Simulation summary

- Ti$_{6}$Ga$_{2}$Se (Fm$\bar{3}$m, No. 225): DFT (r2SCAN) mass per unit volume 5.259 g cm⁻³, mean nearest-neighbour distance 2.545 angstrom, cell parameter a 8.612 angstrom, mean distance d$_{avg}$ of the 6 nearest atoms from the Se site 2.400 angstrom